Calculated properties

crystal	case	theory	remark	result
Ge	O$_\text{i}$–O$_\text{i}$ complex, at the measured lattice, charge 0, Cs symmetry, atom: one of the defect's two O, with 2 Ge as neighbours	DFT-r2SCAN	-	Ge–O–Ge bond angle 120 deg
isolated neutral Be–Hf diatomic system	lowest electronic state found, head-on collision, vs. center-of-mass energy	scalar-relativistic ωB97M-V	not checked against measurements	distance of closest approach r$_{0}$ at E = 300 eV 0.575 angstrom; distance of closest approach r$_{0}$ at E = 1000 eV 0.3831 angstrom; distance of closest approach r$_{0}$ at E = 3000 eV 0.2452 angstrom